Calculated properties

monoclinic ordered SrSn2Te2.5S0.5 (C2/m) was studied in PBEsol (remark: doubtful: the cell and its end members may not have kept one structure), where its mixing energy relative to SrSn2Te3 and SrSn2S3 in the Immm structure equals 13.52 meV/atom. monoclinic YHOSe (P2_1/m) (-1.5% (001) biaxial strain) was studied in HSE06, where its a-axis lattice constant equals 5.613 Å, its b-axis length equals 3.939 Å, its unit-cell edge length c equals 6.501 Å, its crystal density equals 4.660 g/cm³, its mean distance to the closest neighbouring atom equals 1.763 Å and its shortest center-to-vertex distance in the Se coordination polyhedron equals 2.775 Å. rhombohedral Mo6Ta (R-3m) was studied in r2SCAN, where its crystal density equals 11.28 g/cm³, its mean distance to the closest neighbouring atom equals 2.714 Å, its a-axis lattice constant equals 4.483 Å, its unit-cell edge length c equals 19.21 Å and its mean Ta-site bond distance (CN = 8) equals 2.757 Å. monoclinic Sr4O2SBr2 (C2/m) was studied in r2SCAN, where its ΔH_f equals -2.67 eV/atom.